Computed values

Sb₄SeSTe₄ [Pm, monoclinic]
functional: DFT (LDA)
remark: doubtful: it includes the strain energy of another functional's geometry
energy of mixing from Sb2SeTe2 and Sb2STe2 in the P2/m structure: -0.225 meV/atom